Computed values

Q: What does DFT (r2SCAN) give for an O atom (bonded to 3 In and 1 Ga; to 2 In and 1 Ga without the defect; 3.54 Å from the defect) at an O vacancy holding two H (charge 0; as one H on metal and a hydroxyl; the missing O was bonded to 3 In; nearest metals In at 2.0 Å, In at 2.2 Å, In at 2.3 Å, Zn at 3.0 Å and In at 3.2 Å) in amorphous InGaZnO4 (remark: not checked against measurements; a learned potential made the glass; includes a lasting rearrangement of the glass; with the core hole its sign may differ)?
A: The initial-state chemical shift of the O 1s binding energy from its mean in the defect-free film is 0.59 eV and the O 1s binding energy shift in the initial-state approximation, relative to the same atom without the defect is 0.57 eV.

Task: estimate the optB86b-vdW on r²SCAN geometries result for Fe_i migration in hexagonal titanium carbosilicide (space group P63/mmc) (remark: not checked against measurements).
Answer: migration energy in the (001) plane 0.57 eV, upper bound on the migration barrier for three-dimensional diffusion 5.49 eV and transition-state solution energy of Fe, highest saddle, vs. elemental bulk Fe 1.53 eV

Task: estimate the harmonic transition-state theory on optB88-vdW//rev-vdW-DF2 result for the reaction Ni(EtCp)* → Ni* + (EtCp)* on Ni/Si-terminated NiSi(010) (axes b < a < c) (remark: the same calculation in rev-vdW-DF2 missed its lab check on barriers).
Answer: base-10 logarithm of the forward reaction rate constant in s⁻¹ at 200 °C 5.9, base-10 logarithm of the forward reaction rate constant in s⁻¹ at 300 °C 7.1, base-10 logarithm of the forward reaction rate constant in s⁻¹ at 400 °C 8.0 and lg(k_rev/s⁻¹) at 300 °C, site-normalised, unit coverages 5.3

Task: estimate the r²SCAN+rVV10 result for the etch step (*N)2(*NH)Si(OCH3) + HCl(g) → (*N)2(*NH)SiCl + CH3OH(g) (HCl replacing OCH3) on (0001) surface of β-Si3N4 terminated by NH2 (6.0 nm⁻²) and NH (6.0 nm⁻²) (1.50 nm² cell) (remark: this method missed its lab check on barriers; a higher saddle may lie on the way; the saddle may be that of another motion).
Answer: barrier height relative to the separated reactants 1.25 eV and backward barrier from the surface-bound products 1.56 eV

Task: estimate the transition-state theory on RPBE with PBEsol's prefactor result for a single Zn adatom at a B step (with a triangular microfacet) of Pd(111) (remark: the same calculation in r2SCAN+rVV10 missed its lab check on barriers; the slab's magnetism may be an artefact; only a scale, as the barrier is under 3 kT).
Answer: terrace diffusion hop rate per path at 250 °C 2e+11 s⁻¹ and terrace diffusion hop rate per path at 400 °C 3.4e+11 s⁻¹

Q: What does RPBE give for the B20 CoSi(001) / 4 atomic planes of hcp Ru(0001) / B20 CoSi(001) junction (listed from the bottom up, matched at 5:15:5 surface cells, strained by up to 1.7%, each crystal's close-packed rows turned from the last one's by 3° then 3°) (remark: the same calculation in r2SCAN missed its lab check; an idealized interface)?
A: The work of adhesion (between the lower CoSi and the Ru) is 3.05 J/m².

Q: What does DFT (r2SCAN) give for the P_O defect in rhombohedral lead zirconate titanate 50/50 (space group R3m) (on the 9b site with 1 Zr + 1 Ti + 1 Pb neighbours at a mean 2.19 Å)?
A: The net atomic charge of P from Bader analysis, defect charge state +7 is 3.83 e.

Task: estimate the PBE0-D3(BJ)//ωB97X-D3(BJ) result for the exit-channel complex of the gas-phase W(CH3)6 + BH3 → WH(CH3)5 + BH2CH3 ligand exchange (singlet) (remark: not checked against measurements).
Answer: ΔH(298 K) relative to separated reactants -161.5 kJ mol⁻¹

Q: What does HSE06 at r²SCAN's lattice give for N on O's site next to Si on Ga's site in β-Ga2O3 (space group C2/m) (charge 0, at a 4-fold site of O and a 4-fold site of Ga, Cs symmetry)?
A: The average distance between the defect Si atom and 3 neighboring O atoms is 1.669 angstrom and the nitrogen–silicon bond distance in the defect center is 1.710 angstrom.

Task: estimate the HSE06 on r²SCAN geometries result for an O atom (bonded to 1 Ga and 2 Zn; 2.89 Å from the defect) at an O vacancy holding two H (charge +2; as one H on metal and a hydroxyl; the missing O was bonded to 1 Ga and 3 Zn; nearest metals Zn at 1.7 Å, Zn at 2.0 Å, Zn at 2.9 Å, Ga at 3.0 Å and Zn at 3.1 Å) in amorphous oxide of Ga and Zn in the atomic ratio 1:2 (remark: such values missed their lab check; a learned potential made the glass; includes a lasting rearrangement of the glass).
Answer: ¹⁷O quadrupolar coupling constant C_Q 5.51 MHz

Q: What does HSE06 ΔSCF on r²SCAN+rVV10 geometries give for a C atom (in C4H13N2OZr; bonded to 3 H and N; C-N 1.45 Å) of the adsorbed product of the step O-Zr(NMe2)3* + H2O → O-Zr(NMe2)2(OH)* + HNMe2 (earlier: Zr(NMe2)4 binds at O-H and loses NMe2 as HNMe2) on low-cristobalite SiO2 (101) facet terminated by single silanols at 4.9/nm² (coverage 0.61 per nm²) (remark: not checked against measurements; the product may have lower forms)?
A: The C 1s chemical shift relative to C bonded to 3 H and N in gaseous tetrakis(dimethylamido)zirconium, averaged over 8 such atoms is 0.73 eV.

Q: What does optB88-vdW//rev-vdW-DF2 give for the reaction AlCl3* → AlCl2* + Cl* on Al-terminated Al3Ta(110) precovered with 7.2 Br per nm² (1.4 nm² cell) (remark: the same calculation in rev-vdW-DF2 missed its lab check on clean surfaces' barriers; the layer has a lower arrangement that the search missed; the surface itself rearranges; may include a further rebuilding of the surface; it binds differently on the clean surface)?
A: The ΔEa,app (covered − clean), with gas-phase reference states is 1.48 eV.